Simulation summary

Si(100)-(2×1), with one H on each dimer atom, after adding 5.1 HF per nm², one impact of a neutral 25 eV Ar atom, perpendicular incidence, aimed 0.1 Å off the highest Si atom, path 1.17 Å from H (1.0 Å above the top) and 1.29 Å from H (0.5 Å above the top), substrate at 0 K, depths from the host's highest atom, positive downward, negative above by r2SCAN molecular dynamics (remark: one trajectory, not a mean) -> nearest-neighbor distance of the projectile at t = 60.7 fs 3.08 Å, nearest-neighbor distance of the projectile at t = 100.8 fs 2.82 Å, nearest-neighbor distance of the projectile at t = 181.4 fs 2.64 Å, nearest-neighbor distance of the projectile at t = 262.3 fs 2.59 Å, nearest-neighbor distance of the projectile at t = 302.6 fs 2.72 Å, nearest-neighbor distance of the projectile at t = 384 fs 3.29 Å
fluorinated monoclinic HfO₂(-111) at a coverage of 18.3 F nm⁻², one impact of a neutral 25 eV Ar atom, incident at 30° from the normal, on a line that passes 1.72 Å from F 1.0 Å above the top and 1.09 Å from Hf 0.5 Å below the top, slab at 0 K, depths below the host's highest atom, negative above it by r2SCAN molecular dynamics (remark: one trajectory, not a mean) -> nearest-neighbor distance of the projectile at t = 1.2 fs 3.24 Å, nearest-neighbor distance of the projectile at t = 7.1 fs 2.72 Å, nearest-neighbor distance of the projectile at t = 13 fs 2.27 Å, nearest-neighbor distance of the projectile at t = 19 fs 2.00 Å, nearest-neighbor distance of the projectile at t = 25.1 fs 2.06 Å, nearest-neighbor distance of the projectile at t = 31.5 fs 1.94 Å